DFT results

At the r2SCAN+rVV10 level, GaSe₂ (space group P1̄, triclinic) shows a shear modulus of 14 GPa and a Young's modulus of 35 GPa. At the HSE06 level, H₆LaLiRb₂ (space group Fm3̄m, cubic) shows a calculated least direct gap of 3.43 eV, a calculated band gap with spin-orbit coupling of 2.77 eV, a density of 2.90 g/cm³ and an energy above competing phases of 201 meV/atom.